Fm-3m YN(100) on Pnma Sr3GeO(010), fit 3 / r2SCAN+rVV10 / shortest interatomic distance across the interface: 2.18 angstrom / interface dipole: 0.611 eV
Pt2Ge3(100) (Pnma)/SrMg2N2(0001) (P-3m1) junction / r2SCAN+rVV10 / shortest interatomic distance across the interface: 2.16 angstrom / interface dipole: 1.75 eV
Ag(110) (Fm-3m)/Ag2BaSnS4(001) (I222) junction, fit 2 / r2SCAN+rVV10 / shortest interatomic distance across the interface: 2.57 angstrom / interface dipole: -0.252 eV
Nb3Te4(10-10) (P63/m)/ScAlO3(001) (Pnma) junction / r2SCAN+rVV10 / shortest interatomic distance across the interface: 2.14 angstrom / interface dipole: 0.503 eV
YMg(110) (Pm-3m)/ScPdSb(110) (F-43m) junction / r2SCAN+rVV10 / shortest interatomic distance across the interface: 2.70 angstrom / interface dipole: -0.273 eV
Al(110) (Fm-3m)/BaTiO3(11-20) (R3m) junction / r2SCAN+rVV10 / shortest interatomic distance across the interface: 1.75 angstrom / interface dipole: 0.679 eV
Fm-3m Al(111) on R-3 ZnGeO3(0001), fit 2 / r2SCAN+rVV10 / shortest interatomic distance across the interface: 1.86 angstrom / interface dipole: 0.0803 eV
MoB2(10-14) (R-3m)/AlGaN2(010) (Pmc21) [wurtzite (10-10)] junction / r2SCAN+rVV10 / shortest interatomic distance across the interface: 1.56 angstrom / interface dipole: 0.825 eV
W5Si3(110) (I4/mcm)/InP(110) (F-43m) junction / r2SCAN+rVV10 / shortest interatomic distance across the interface: 2.33 angstrom / interface dipole: -0.0322 eV
ErSb(100) (Fm-3m)/Sr2Ge(001) (Pnma) junction / r2SCAN+rVV10 / shortest interatomic distance across the interface: 3.01 angstrom / interface dipole: 1.61 eV
ScSb(100) (Fm-3m)/CuAlO2(10-10) (P63/mmc) junction / r2SCAN+rVV10 / shortest interatomic distance across the interface: 2.24 angstrom / interface dipole: 0.679 eV
Pnma NiGe(101) on I4/mmm Ca4P2O(001), fit 2 / r2SCAN+rVV10 / shortest interatomic distance across the interface: 2.43 angstrom / interface dipole: 2.23 eV